Calculated properties

BaMgBeAl2N4 (P42/m) was studied in r2SCAN, where its formation energy equals -1.18 eV per atom.

AlAu6S2 (P2_1/m, #11) was studied in r2SCAN, where its formation energy equals -0.20 eV per atom.

V4RbO10 (Cmcm, #63) was studied in r2SCAN, where its formation energy equals -2.55 eV per atom.

Within r2SCAN+rVV10, MgIn10Se8S8 (R-3m) is found to have a formation energy of -0.77 eV per atom.

V2Mg4O9 (P-3c1, #165) was studied in r2SCAN, where its formation energy equals -2.79 eV per atom.

MgTl2S2 (Ibam, #72) was studied in r2SCAN+rVV10, where its formation energy equals -0.81 eV per atom.

Within HSE06, ZnBeGeSiAs4 (I-4, #82) is found to have a formation energy of -0.25 eV per atom.

Mg4InGa7Te16 (P-4) was studied in r2SCAN, where its formation energy equals -0.60 eV per atom.

NiHN3O9 (Pc, #7) was studied in r2SCAN+U+rVV10, where its formation energy equals -0.55 eV per atom.

Within r2SCAN+rVV10, SnPd2Hf2Sb (P-4m2, #115) is found to have a formation energy of -0.70 eV per atom.

Hf18Ge10O (Fmm2, #42) (spin polarisation off) was studied in r2SCAN, where its formation energy equals -0.84 eV per atom.

Bi2Se2S (Pnma, #62) was studied in r2SCAN+rVV10, where its formation energy equals -0.44 eV per atom.